DFT results

tetragonal YRu$_2$Si$_2$ [I4/mmm] | TASK (remark: not checked against measurements) | product ρλ of resistivity and mean free path (constant mean free path, along a) 16.1 ×10⁻¹⁶ Ω m² | product ρλ of resistivity and mean free path (constant mean free path, along c) 10.2 ×10⁻¹⁶ Ω m² | product ρλ of resistivity and mean free path (constant mean free path, averaged over directions) 13.5 ×10⁻¹⁶ Ω m²
tetragonal Pt$_3$Sb [I4/mmm], cell and coordinates from the r²SCAN meta-GGA | LAK | product ρλ of resistivity and mean free path (constant mean free path, along a) 39.3 ×10⁻¹⁶ Ω m² | product ρλ of resistivity and mean free path (constant mean free path, along c) 178 ×10⁻¹⁶ Ω m² | product ρλ of resistivity and mean free path (constant mean free path, from the conductivity's mean over directions) 53.0 ×10⁻¹⁶ Ω m²
Heusler Au$_2$ZrIn, cell and coordinates from the r²SCAN meta-GGA | DFT (PBEsol) | product ρλ of resistivity and mean free path (constant mean free path) 14.4 ×10⁻¹⁶ Ω m²
B33 HfPt [Cmcm], r2SCAN cell and atomic positions, with b > c > a | HSE06 hybrid DFT (remark: the lattice has imaginary phonons at 295 K in one or more functionals) | product ρλ of resistivity and mean free path (constant mean free path, along a) 13.2 ×10⁻¹⁶ Ω m² | product ρλ of resistivity and mean free path (constant mean free path, along b) 20.7 ×10⁻¹⁶ Ω m² | product ρλ of resistivity and mean free path (constant mean free path, along c) 21.3 ×10⁻¹⁶ Ω m² | product ρλ of resistivity and mean free path (constant mean free path, from the conductivity's mean over directions) 17.5 ×10⁻¹⁶ Ω m²